DFT results

* CaMgTe$_{2}$ (calcium magnesium telluride) (P3m1), at a (0001) biaxial strain of +1.2%: HSE06@PBE theoretical maximum bandgap in the neighbourhood of the Fermi energy 3.018 eV, theoretical HOMO-LUMO energy gap ΔE$_{HL}$ 3.018 eV